Calculated properties

monoclinic HfO2 (space group P21/c), Se on O's site, charge +3, spin 1/2, on the O site with 3 Hf at a mean 2.08 Å, about C1 symmetry by HSE06 (remark: this charge is never the stable one) -> sum of Hf atomic spin populations 0.05 electrons, sum of O atomic spin populations 0.48 electrons, sum of Se atomic spin populations 0.47 electrons